We ran HSE06 (relaxed in HSE06) on interstitial Cl in amorphous In-Ga oxide (In:Ga = 1:2) (at a site where it rests at charge -1 as a chloride ion, with Cl bonded to Ga at 2.46 Å, Ga at 2.47 Å, In at 2.88 Å, Fermi level at the conduction band minimum, against ½Cl2) (remark: a learned potential made the glass; not checked against measurements; one site in one model; includes a lasting rearrangement of the glass) and found that its formation energy (charge -1) is -0.76 eV.
We ran DFT-LDA on anatase TiO2 ((112) film at +3% biaxial strain, space group C2/c, the ideal anatase cell's axes a ≤ b, single domain at 0 K and fixed strain) (remark: the same calculation in r2SCAN+rVV10 missed its lab check) and found that its lowest principal static permittivity is 28.2, its middle principal static permittivity is 57.0 and its highest principal static permittivity is 65.7.
We ran RPBE//r2SCAN+rVV10 on the removal of one surface atom as SiF2(g) on Si(100)-(2×1):H (one H on each dimer atom) with 3.4 H per nm² replaced by F (1.18 nm² cell) (remark: not checked against measurements; an upper bound) and found that its removal energy (at the easiest site found, with any ligands taken from the surface) is 4.30 eV.
When a Ga atom (neighbours O at 1.78, 1.80 and 1.81 Å; nearest metal In at 2.99 Å; 1.8 Å from the defect) at an O vacancy (charge +1; the missing O was bonded to 1 In and 2 Ga; nearest metals Ga at 1.8 Å, Ga at 1.8 Å, In at 2.3 Å, Zn at 3.1 Å and Ga at 3.4 Å) in amorphous InGaZnO_x (In/Ga/Zn molar ratio 1/1/2) is calculated with r2SCAN meta-GGA (remark: not checked against measurements; a learned potential made the glass; this method's Ga and In couplings were 30 to 70% too small in two measured radicals; the isotropic part lacks core polarization; this form is never the stable one in HSE06), the isotropic ⁶⁹Ga hyperfine coupling is 422 MHz, the principal ⁶⁹Ga hyperfine value (smallest in size) is 379 MHz, the principal ⁶⁹Ga hyperfine value (middle in size) is 382 MHz and the principal ⁶⁹Ga hyperfine value (largest in size) is 504 MHz.
We ran PBEsol on rescaled r2SCAN geometries on a neutral Zr-site vacancy in ZrSi2 in Cmcm (removed Zr referred to the pure element) (remark: not checked against measurements) and found that its defect formation energy is 3.7 eV.
We ran a collision-limit estimate on ωB97M-V//PBE0-D3(BJ) on the gas-phase reaction ZnH(OiPr) → ZnH + OiPr (remark: not checked against measurements; unsure, as CCSD(T) disagrees) and found that its log10 of an upper bound on the high-pressure rate constant in s⁻¹ (200 °C) is -22.8, its log10 of an upper bound on the high-pressure rate constant in s⁻¹ (300 °C) is -15.6 and its log10 of an upper bound on the high-pressure rate constant in s⁻¹ (400 °C) is -10.6.
We ran HSE06 ΔSCF on r2SCAN geometries on a Ga atom (neighbours O at 1.86, 1.89 and 1.91 Å; H at 1.63 Å; nearest metal Zn at 2.69 Å; 1.63 Å from the defect) at an O vacancy holding one H (charge -1; as H on metal; the missing O was bonded to 1 In, 1 Ga and 1 Zn; nearest metals In at 1.5 Å, Ga at 1.7 Å, Zn at 1.9 Å, Zn at 3.4 Å and Zn at 3.4 Å) in amorphous InGaZnO4 of low density (5.24 g/cm³) (remark: not checked against measurements; a learned potential made the glass; metals trap two of the electrons, and in HSE06 such forms are almost never as stable as charge +1; without the cell's charged background, about 0.2 eV higher per unit of positive charge) and found that its core-level Ga 2p binding-energy shift (relative to its element's mean in the defect-free film) is -0.03 eV.
We ran HSE06 hybrid DFT on a Cd dopant on an Al site in ordered In0.125Al0.875N in Cm (an ordered alloy, on the 2a site with 4 N neighbours at a mean 1.91 Å, with the pure elements as reservoirs) (remark: not checked against measurements) and found that its formation energy with Fermi level in mid gap is 4.70 eV, its most stable charge with Fermi level in mid gap is -1 e, its formation energy with Fermi level at valence band top (charge 0) is 6.06 eV and its formation energy with Fermi level at valence band top (charge -1) is 6.97 eV.
We ran RPBE//r2SCAN+rVV10 on the reaction H(surface) + 1/2 I2(g) → I(surface) + 1/2 H2(g) on 2×1-reconstructed Si0.5Ge0.5(100) surface, one H per dimer atom, after 4.9 H per square nanometre are replaced by I (1.23 nm² cell) (remark: r2SCAN+rVV10 missed its lab check on metals; one random arrangement of the alloy) and found that its mean reaction energy (from zero up to this coverage) is -0.64 eV.
We ran HISS on a Si DB (back bonds: 2 Ge, 1 O) near the HfO2/SiO2/Si0.75Ge0.25(001) interface (Si0.75Ge0.25 pseudomorphic to Si) (0.4 Å into the Si0.75Ge0.25 from interface 4, the lower (001) face of Si0.75Ge0.25 against SiO2, total charge 0, reaction: Si-H + HF → Si-F + H2) (remark: one path at one site in one model; an end point may not be fully relaxed; the products have a lower arrangement; not checked against measurements) and found that its reverse barrier is 2.76 eV.
When Co(EtCp)2 adsorbed on α-cristobalite SiO2(101) with 4.9 single silanols per nm² (coverage 0.61 per nm², intact) is calculated with r2SCAN+rVV10 (remark: this method missed its lab check), the adsorption energy (negative if bound) is -0.89 eV.
When GaAs (F-43m) with Sn replacing 3.7% of the Ga atoms (8.1×10²⁰ cm⁻³) (periodic array of neutral dopants, at the undoped r2SCAN lattice, no spin-orbit coupling) is calculated with HSE06 on r2SCAN geometries (remark: not checked against measurements), the shift of the valence band edge on doping (aligned at the host's cores) is -0.052 eV, the spectral weight kept by the valence band edge is 99 %, the share of the valence band edge on Sn is 1.1 %, the shift of the conduction band edge on doping (aligned at the host's cores) is -0.139 eV, the spectral weight kept by the conduction band edge is 91 % and the share of the conduction band edge on Sn is 6.5 %.
When CH2C(C)CH adsorbed on Si-terminated tetragonal MoSi2(112) is calculated with rev-vdW-DF2 (remark: the surface itself rearranges), the net Bader charge on the adsorbate is -2.99 e, the work function change on adsorption (one adsorbate per 1.24 nm²) is -0.19 eV and the highest harmonic wavenumber of the adsorbate is 3035 cm-1.
When the Al vacancy on the Al/Li-terminated (111) surface of L1_2 Al3Li (top atoms shifted to the lowest form found in the cut's own cell) is calculated with RPBE (remark: not checked against measurements; its lowest form is Al vacancy plus Li on Al's site plus Al on Li's site; a lower form of the defect may exist; this form of the face wouldn't be stable in equilibrium), the effective formation energy (against the bulk, stoichiometric crystal at 300 °C) is 0.30 eV.
We ran HSE06 ΔSCF on an O atom (bonded to 1 H at 0.99 Å, 1 Zn at 1.99 Å and 1 Hf at 2.10 Å; bonded to the added H; 0.7 Å into the amorphous InGaZnO4 from the interface) at an O vacancy with added H (charge +3; 0.2 Å into the amorphous InGaZnO4 from the interface) in a stack of a-HfO2/a-InGaZnO4 stack (remark: atoms' shifts narrowly missed their lab check; one small model of the interface; includes a wider rearrangement of the stack; atoms move off their sites; the passivant doesn't stay bonded at the defect) and found that its core-level O 1s binding-energy shift (relative to the same atom without the defect) is 1.21 eV.
When cyclo[C(C(C)(CH3))CHCHC(CH2)CHCH]* + O* → cyclo[C(C(C)(CH3))CHCHC(CH)CHCH]* + OH* on Ru(10-11) is calculated with optB88-vdW//rev-vdW-DF2 (remark: not checked against measurements), the reaction energy (each species adsorbed separately) is 0.57 eV.
We ran r2SCAN+rVV10 on wurtzite GaN with Mg on 2.08% of the cation sites and O on 2.08% of the anion sites (stress-free, one quasi-random Ga47MgN47O cell, lowest unconstrained path found for polarization reversal in 48 formula units) (remark: not checked against measurements) and found that its switching barrier is 117.1 meV per formula unit.
We ran rev-vdW-DF2 on an ordered monolayer of the sulfonic acid C6H6O3S (R-SO3H → RSO3* + ½ H2, R = phenyl) on adsorbate-free W(110) surface (4.04 molecules per nm², 2 per cell) (remark: this kind of calculation missed its lab check; such tilts were far too large) and found that its mean tilt of the tails from the surface normal is 6.5 degrees.
We ran HSE06 on r2SCAN geometries on an O atom (bonded to 4 In at 2.03 to 2.35 Å) in amorphous InGaZnO_x (In/Ga/Zn molar ratio 2/1/3) (defect-free, quenched sample 2) (remark: such values missed their lab check; a learned potential made the glass) and found that its quadrupole coupling C_Q of ¹⁷O is -1.76 MHz.
We ran r2SCAN ΔSCF on a P dopant on a Hf site in monoclinic HfO2 in P2_1/c (charge -1, atom: O with 3 Hf at 2.06 to 2.11 Å, 2.8 Å from the defect) (remark: such values missed their lab check) and found that its core-level O 1s binding-energy shift (relative to the same site in the perfect crystal) is -1.00 eV, its core-level O 1s binding-energy shift (relative to the mean over O's sites in the perfect crystal) is -0.76 eV, its initial-state part of the O 1s shift (relative to the same site in the perfect crystal) is -0.92 eV and its final-state (screening) part of the O 1s shift (relative to the same site in the perfect crystal) is -0.08 eV.
When an extra Rb atom in amorphous Si3N4 (charge +1, mean over cells) is calculated with r2SCAN meta-GGA (remark: a learned potential made the glass; the guest binds to a flaw of the glass in some cells), the Bader charge of Rb (at the start of migration) is 0.79 e, the net spin moment (at the start of migration) is 0 μB, the distance from Rb to its nearest atom (at the start of migration) is 2.62 Å and the strain energy of the glass (at the start of migration) is 0.40 eV.
We ran rev-vdW-DF2 on an W atom at an interstitial site inside a suspended 2H-WS2 monolayer (remark: the same atoms are lower as another defect; not checked against measurements) and found that its binding energy of the free neutral atom to the sheet (positive if bound) is 3.21 eV.
When a top Mg atom (originally bonded to 5 O) carrying 1 OCH3 (the surface has 1 H on its O atoms) on adsorbate-free MgO(100) (1.41 nm² cell) is calculated with r2SCAN+rVV10 (remark: a state may be metastable), the Bader charge of the Mg atom is 1.76 e, the total Bader charge of the ligands is -0.91 e, the outward displacement of the Mg atom is 0.30 Å, the length of the Mg atom's shortest bond to the surface is 2.14 Å and the number of the Mg atom's remaining bonds to the surface is 5.
We ran rev-vdW-DF2//r2SCAN+rVV10 on ZrCl4 adsorbed on hydroxylated β-Ga2O3(010) with 5.8 terminal OH and 5.8 bridging OH per nm² (coverage 0.73 per nm², intact) (remark: not checked against measurements; partly dissociated, with a bond stretched by over 18%; at best metastable, as a reacted form is lower in r2SCAN+rVV10) and found that its adsorption energy (negative if bound) is -2.01 eV.